| Formula | Space group | System | Method | Remark | Result |
|---|---|---|---|---|---|
| ordered HfSn0.5Si0.25Ge0.25O4 | P-4m2 | - | r²SCAN | - | hole mass (harmonic mean over directions) 1.475 m_e |
| Pb3Sn2TiO9 | Pm | - | PW91 | - | hole mass (harmonic mean over directions) 0.825 m_e |
| Pb2SnTiO6 | Pmm2 | - | PBE | - | hole mass (harmonic mean over directions) 0.617 m_e |
| scandium aluminate | R32 | - | r²SCAN | doubtful | hole mass (harmonic mean over directions) 1.732 m_e |
| InAlO3 | R3c | - | RPBE | doubtful | hole mass (harmonic mean over directions) 2.897 m_e |
| ZnSn3O4 | Pmm2 | - | PBE+D3 | - | hole mass (harmonic mean over directions) 0.713 m_e |
| silver chromite | C2/m | biaxially strained by -1% in the (100) plane | PBEsol | doubtful | hole mass (harmonic mean over directions) 0.922 m_e |
| ordered PbHf0.5Ti0.5O3 | R3m | - | r²SCAN | - | hole mass (harmonic mean over directions) 0.635 m_e; energy relative to the Imm2 structure -0.26 meV/atom |
| ordered Si0.5Ge0.5 | Imm2 | under uniaxial strain of -0.8% in the [100] direction | PBEsol | - | hole mass (harmonic mean over directions) 0.145 m_e; energy relative to the unstrained cell 0.667 meV/atom; uniaxial stress, positive in tension -1.186 GPa |
| HfGeSiN4 | Pm | - | LDA | - | hole mass (harmonic mean over directions) 1.337 m_e |
| yttrium niobate | Cmmm | - | PBE | - | hole mass (harmonic mean over directions) 2.299 m_e |
| HfSnSi2O8 | Pm | biaxially strained by +3% in the (001) plane | AM05 | - | hole mass (harmonic mean over directions) 1.775 m_e |
| cesium strontium iodide | Pm-3m | - | TPSS | doubtful | hole mass (harmonic mean over directions) 1.341 m_e |
| ScCu2InO4 | P2/m | +1% biaxial strain in the (001) plane | PBE | doubtful | hole mass (harmonic mean over directions) 3.930 m_e |
| InGaAlP3 | P3m1 | - | PBE | - | hole mass (harmonic mean over directions) 0.244 m_e |
| Al6PAs5 | Pm | - | rSCAN | - | hole mass (harmonic mean over directions) 0.279 m_e |